Simulation summary

Crystal; Space group; Theory; Result
intermetallic Ti5TaNb6; Cmmm, orthorhombic; r²SCAN; "intraband plasma frequency 4.11 eV; Fermi-surface rms average of v_F 3.00 ×10⁵ m/s; ρλ 9.36 ×10⁻¹⁶ Ω m²; minimum unscreened plasma frequency 3.35 eV; largest intraband plasma frequency 5.08 eV; ρλ product along the best axis 6.28 ×10⁻¹⁶ Ω m²"
intermetallic V2CoNi; P4/mmm, tetragonal; r²SCAN; B_0 213 GPa
cesium strontium lead bromide (Cs3Sr2PbBr9); P-3m1, trigonal; r2SCAN+rVV10; "mean Bader charge on cesium atoms 0.89 e; mean Bader charge on strontium atoms 1.56 e; mean Bader charge on lead atoms 1.22 e; mean Bader charge on bromine atoms -0.78 e"
Zr4SbAsP2; P-6m2; r²SCAN; "interband contribution to ε_2 at 0.5 eV 56; interband contribution to ε_2 at 0.75 eV 42; interband contribution to ε_2 at 1 eV 34; interband contribution to ε_2 at 1.25 eV 29; interband contribution to ε_2 at 1.5 eV 22; interband contribution to ε_2 at 2 eV 18"
intermetallic Y4CoAu; P-1, triclinic; r²SCAN; "magnitude of the Y spin magnetic moment with spin-orbit coupling 0.15 μ_B; magnitude of the Co spin magnetic moment with spin-orbit coupling 1.13 μ_B"
BaPdAl4; Cmcm; r²SCAN; "intraband plasma frequency 4.33 eV; Fermi-surface rms average of v_F 6.98 ×10⁵ m/s; ρλ 19.6 ×10⁻¹⁶ Ω m²; minimum unscreened plasma frequency 2.93 eV; largest intraband plasma frequency 5.62 eV; ρλ product along the best axis 11.6 ×10⁻¹⁶ Ω m²"
calcium rhodium antimonide (CaRh2Sb2); C2/m, monoclinic; r²SCAN; "principal EFG component V_zz at the Sb site 23.7 ×10²¹ V/m²; (V_xx − V_yy)/V_zz at the Sb site 0.15; unsigned quadrupole coupling constant (QCC) of Sb 311 MHz; maximum antimony nuclear quadrupole resonance (NQR) frequency 92.9 MHz"
intermetallic Ba2InGa7; P-4m2, tetragonal; r²SCAN; maximum ρλ over the transport axes 48.7 ×10⁻¹⁶ Ω m²
lanthanum beryllium titanium sulfide (La3BeTiS7); P63, hexagonal; r²SCAN; "largest spin magnetic moment in an atom-centered sphere 0.44 μ_B; energy by which the best altermagnetic configuration is favored over the best non-altermagnetic one -4.5 meV per magnetic atom"
CsCrO3F; Cc; r²SCAN; heat of formation -2.21 eV/atom
intermetallic Au4ZnAl2; Pbam, orthorhombic; r²SCAN; "Au–Al nearest-neighbor distance 2.52 angstrom; Au–Zn nearest-neighbor distance 2.59 angstrom"
sodium lithium aluminum hydride (NaLi2AlH6); R3, rhombohedral; r²SCAN; "distance to the convex hull 21 meV atom⁻¹; cohesive energy of the solid 2.48 eV/atom; density ρ 1.23 g/cm^3"
Ta2Nb5Ga; I4/mmm; r²SCAN; volume per atom 17.8 Å^3/atom
strontium silicide (SrSi); Cmcm, orthorhombic; r²SCAN; "interband contribution to ε_2 at 0.5 eV 14; interband contribution to ε_2 at 0.75 eV 9.2; interband contribution to ε_2 at 1 eV 5.1; interband contribution to ε_2 at 1.25 eV 6.5; interband contribution to ε_2 at 1.5 eV 6.1; interband contribution to ε_2 at 2 eV 8.4"
Mg2Pd3O8; C2/m; r²SCAN; "stiffness coefficient c44 73.8 GPa; stiffness coefficient c55 51.8 GPa; stiffness coefficient c66 29.4 GPa; stiffness coefficient c15 25.3 GPa; stiffness coefficient c25 -10.8 GPa; stiffness coefficient c35 -9.1 GPa"
intermetallic ZrIrAl5; P4/mmm, tetragonal; r²SCAN; B_0 127 GPa